Computed values

We ran r²SCAN+rVV10//rev-vdW-DF2 on an ethylcyclopentadienyl (EtCp) adlayer on Ru(10-11) (in-plane cell area 1.59 nm²) (remark: not checked against measurements; a forced packing, past saturation) and found that its average formation energy per adsorbate with respect to CH4 and H2 gases, 4.4 adsorbates/nm² is 7.12 eV.
When adsorbed NH2 on the Si-terminated (112) surface of tetragonal MoSi2 (in-plane cell area 1.24 nm²) is calculated with r²SCAN+rVV10//rev-vdW-DF2 (remark: not checked against measurements; the surface itself rearranges; may be far too high, as forms that rebuild the surface were set aside), the average formation energy per adsorbate with respect to NH3 and H2 gases, 16.1 adsorbates/nm² is -0.25 eV.
We ran optB88-vdW//rev-vdW-DF2 on NH adlayer on Si-terminated C54-TiSi2(111) (in-plane cell area 1.36 nm²) (remark: not checked against measurements) and found that its average formation energy per adsorbate with respect to NH3 and H2 gases, 0.7 adsorbates/nm² is -0.54 eV.
We ran RPBE//rev-vdW-DF2 on an adlayer of atomic Br on Mo(321) (1.11 nm² cell) (remark: a forced packing, past saturation) and found that its E_f per adsorbate at 12.6 nm⁻² (average, referenced to Br2(g)) is -0.99 eV.
When C overlayer of adatoms on Si-terminated CoSi2(111) (in-plane cell area 1.12 nm²) is calculated with r²SCAN+rVV10//rev-vdW-DF2 (remark: not checked against measurements; the surface itself rearranges), the average formation energy per adsorbate with respect to CH4 and H2 gases, 0.9 adsorbates/nm² is 3.01 eV, the average formation energy per adsorbate with respect to CH4 and H2 gases, 9.9 adsorbates/nm² is 2.61 eV and the average formation energy per adsorbate with respect to CH4 and H2 gases, 13.5 adsorbates/nm² is 2.73 eV.
When the NH-covered Si-terminated TiSi(210) surface (cell axes b < c < a) (in-plane cell area 0.97 nm²) is calculated with RPBE//rev-vdW-DF2 (remark: not checked against measurements), the average formation energy per adsorbate with respect to NH3 and H2 gases, 12.3 adsorbates/nm² is 0.15 eV.
When the rhodium (211) surface with adsorbed SiCl (in-plane cell area 1.07 nm²) is calculated with rev-vdW-DF2 (remark: the surface itself rearranges), the adlayer energy of formation normalized per adsorbate, 11.2 adsorbates per nm², reference gases SiH4, HCl and H2 is -2.49 eV.
We ran optB88-vdW//rev-vdW-DF2 on atomic O adlayer on Al/Ni-terminated NiAl(110) (in-plane cell area 0.94 nm²) (remark: not checked against measurements; the surface itself rearranges) and found that its E_f per adsorbate at 10.7 nm⁻² (average, referenced to O2(g)) is -3.63 eV, its E_f per adsorbate at 12.8 nm⁻² (average, referenced to O2(g)) is -3.57 eV and its E_f per adsorbate at 13.8 nm⁻² (average, referenced to O2(g)) is -3.50 eV.